{"formula": "Ga₂Al₄N₃As₃", "sg": "Pmm2, no. 25", "xc": "r2SCAN", "remark": "without LO-TO splitting", "maximum zone-center phonon frequency (no LO-TO splitting) [cm-1]": 612}
{"formula": "ordered Mo₀.₅W₀.₅V₄", "sg": "P-1, no. 2", "xc": "HSE06", "cell volume per atom [Å^3/atom]": 13.5}
{"formula": "ordered SnS₀.₈Se₀.₂", "sg": "R-3m, no. 166", "xc": "LDA", "cell volume per atom [Å^3/atom]": 23.6}
{"formula": "Ba₂Mn₃As₂O₂", "sg": "I-4m2, no. 119", "xc": "MACE-MPA-0 (machine-learned potential)", "lowest optical phonon frequency at Γ (imaginary shown as negative) [cm-1]": 71.81}
{"formula": "SrRuTeO₆", "sg": "P312, no. 149", "xc": "optB88-vdW", "cell volume per atom [Å^3/atom]": 14.4}
{"formula": "AlMo5", "sg": "Cmmm", "xc": "PET-OMat-S (machine-learned potential)", "lowest optical phonon frequency at Γ (imaginary shown as negative) [cm-1]": 140.2}
{"formula": "YTl₂BiS₄", "sg": "P2/m, no. 10", "xc": "evGW0@r2SCAN", "calculated bandgap energy [eV]": 1.37}
{"formula": "YMn2SiP", "sg": "I4mm", "xc": "r2SCAN", "lowest optical phonon frequency at Γ (imaginary shown as negative) [cm-1]": 178.4}
{"formula": "Ni2Fe3", "sg": "Immm", "xc": "MACE-MPA-0 (machine-learned potential)", "Voigt–Reuss–Hill shear modulus [GPa]": 65.74, "isotropic Young's modulus in the Voigt–Reuss–Hill (VRH) scheme [GPa]": 173.0, "ν_H": 0.316, "polycrystalline longitudinal sound velocity [km/s]": 5.455, "isotropic aggregate V_S [km/s]": 2.830, "elastic Debye temperature θ_D [K]": 417.4, "experimental value": "Fe0.60Ni0.40 (alloy, Fm-3m): shear modulus = 72 GPa (paramagnetic-state modulus)"}
{"formula": "InAlSe2", "sg": "C2/m", "case": "on the lattice of InAlS2", "xc": "LDA", "DOS within ~0.2 eV of E_F [states/eV per atom]": 0.070}
{"formula": "Sr₄MgS₅", "sg": "I4/mmm, no. 139", "xc": "rSCAN", "remark": "doubtful: it includes the strain energy of another functional's geometry", "formation energy [eV per atom]": -2.21}
{"formula": "Ag₂MgSiS₃Se", "sg": "Cm, no. 8", "xc": "HSE06", "lowest optical phonon frequency at Γ (imaginary shown as negative) [cm-1]": 49.26}
{"formula": "NiAg4Cu2", "sg": "I4/mmm", "xc": "SevenNet-0 (machine-learned potential)", "formation energy [eV per atom]": 0.21}
{"formula": "TiPt₂Cu", "sg": "I4/mmm, no. 139", "xc": "r2SCAN", "electrical resistivity at 300 K [micro-ohm cm]": 9.9}
{"formula": "BiSbSeTe₂", "sg": "P2/m, no. 10", "xc": "optB86b-vdW", "formation energy [eV per atom]": -0.25}
{"formula": "W₂RuN", "sg": "P-6m2, no. 187", "xc": "r2SCAN", "calculated bandgap energy [eV]": 0.00}
{"formula": "Ta₂Cr₃Mn", "sg": "R-3m, no. 166", "xc": "HSEsol", "DOS within ~0.2 eV of E_F [states/eV per atom]": 0.662}
{"formula": "Zn₃S₂Te", "sg": "I-4m2, no. 119", "xc": "r2SCAN", "calculated bandgap energy [eV]": 1.67}
{"formula": "ordered In₀.₅Ga₀.₅Te", "sg": "P4/mmm, no. 123", "case": "at p = 1.5 GPa", "xc": "HSEsol", "calculated bandgap energy [eV]": 0.00}
{"formula": "LaCeIr₂Ga₆", "sg": "Amm2, no. 38", "xc": "OFR2", "formation energy [eV per atom]": -0.68}
{"formula": "WRu₃Si₄", "sg": "R3, no. 146", "xc": "SevenNet-l3i5 (machine-learned potential)", "bulk modulus B [GPa]": 172}
{"formula": "BiSeO", "sg": "I4/mmm", "case": "+2% uniaxial strain along [001]", "xc": "r2SCAN", "calculated E_g (direct) [eV]": 0.811}
{"formula": "Al₂NP", "sg": "Pmn2₁, no. 31", "case": "+3% (001) biaxial strain", "xc": "evGW0@r2SCAN", "calculated bandgap energy [eV]": 1.50}
{"formula": "GaNbO₄", "sg": "C2/m, no. 12", "xc": "PBEsol", "remark": "without LO-TO splitting", "maximum zone-center phonon frequency (no LO-TO splitting) [cm-1]": 909}
{"formula": "NiGeN₂", "sg": "P6₃/mmc, no. 194", "xc": "HSE06", "calculated bandgap energy [eV]": 0.00}
{"formula": "RbScIn₂I₆", "sg": "R3, no. 146", "case": "cell parameters taken from RbYIn₂I₆", "xc": "HISS+SOC", "calculated E_g (direct) [eV]": 3.058}
{"formula": "Be₂SnSiAs₄", "sg": "I-4, no. 82", "case": "+1.6% (110) biaxial strain", "xc": "HSE06", "remark": "without LO-TO splitting", "maximum zone-center phonon frequency (no LO-TO splitting) [cm-1]": 536}
{"formula": "CaO₂", "sg": "C2/c, no. 15", "case": "-4.5% (001) biaxial strain", "xc": "G0W0+BSE", "binding energy E_bind of the lowest momentum-direct exciton [eV]": 1.601, "E_X (lowest bright state) [eV]": 4.609, "refractive index at 589 nm including excitonic effects": 1.851, "experimental value": "unstrained CaO2 (tetragonal, I4/mmm): refractive index = 1.895 (at 589 nm)"}
{"formula": "wolframite-type InVO4", "sg": "P2/c", "case": "-1.5% biaxial strain in the (100) plane", "xc": "r2SCAN+SOC", "calculated E_g (direct) [eV]": 2.068}
{"formula": "KAuSeS", "sg": "Pmc2₁, no. 26", "xc": "LDA", "electron effective mass [mₑ]": 0.65}
{"formula": "CoHgC₄N₄Se₃S", "sg": "P1, no. 1", "xc": "PBEsol+DMFT", "long-time d-shell moment in the paramagnet (maximum over sites) [Bohr magnetons]": 2.744, "largest instantaneous d-shell moment m_inst [Bohr magnetons]": 2.807}
{"formula": "RbLiWO₄", "sg": "I-4, no. 82", "xc": "LDA", "lowest optical phonon frequency at Γ (imaginary shown as negative) [cm-1]": 92.13}